Calculated properties

formula & case & theory & remark & charged-state formation energy (q = -1) [eV] \\
\hline
a-In-Ga-Zn-O (In:Ga:Zn = 2:2:1) containing an Cl_i defect & at a site where it rests at charge -1 as a chloride ion, with Cl bonded to In at 2.61 Å, In at 2.62 Å, In at 2.90 Å, Fermi level at the conduction band minimum, against ½Cl2 & DD-PBE0 & a learned potential made the glass; not checked against measurements; one site in one model & -0.93 \\